When MoCs2O2S2 (C2/c) is calculated with hybrid DFT (HSE06), the computed electronic band gap is 3.1 eV.

We ran DFT (r2SCAN) on SnF3 (R-3) and found that its magnetic moment per atom is 0.0 μ_B/atom.

When NaLi3S2 (Pmc21) is calculated with hybrid DFT (HSE06), the computed electronic band gap is 4.7 eV.

We ran r2SCAN+rVV10 on ZnLiSiPN4 (Pc) and found that its ΔE_f is -1.0 eV/atom.

We ran a thermal average over PBEsol's bands (fitted to HSE06's) on spinel Cd2SiO4 (carriers: electrons) and found that its conduction-band conductivity mass m*_σ based on HSE06 band energies is 0.313 m0.

When Ti2TlC (P63/mmc) (wavelength: 633, thickness: 10) is calculated with DFT (r2SCAN), the minimum plasma energy over polarizations is 1.79 eV, the reflectance at 633 nm is 54 %, the −ε_1/ε_2 at 633 nm is 0.00, the CIE 1976 lightness (L*) is 78, the CIELAB red–green component is -1 and the b* color value (+ yellow, − blue) is 7.

When ordered Na0.5Li0.5I (I-42d) is calculated with r2SCAN, of the electrons alone, at long wavelengths, the refractive index n is 1.660 and the birefringence Δn is 0.002.

When BiHg3Sr (P1) is calculated with DFT (r2SCAN), the V/N is 30 Å³/atom.

When Zr3C2 (R-3c) is calculated with DFT (r2SCAN), the ΔE_f is -0.7 eV/atom.

We ran r2SCAN+rVV10 on Pb2KCl5 (I4/mcm) and found that its density is 4.89 g/cm³, its E_hull (compound itself excluded from the hull) is 13 meV atom⁻¹ and its cohesive energy per atom is 3.39 eV/atom. In experiments on Pb2KCl5 (monoclinic, P21/c), the density is 4.63 g/cm³.

When half-Heusler IrTiSb (F-43m) is calculated with DFT (r2SCAN), the total (electronic + ionic) dielectric constant is 24.

We ran DFT (r2SCAN) on ZnGeAsP (I212121) and found that its computed E_P at the smallest direct gap is 4.82 eV and its computed optical absorption edge minus bandgap is 0.14 eV.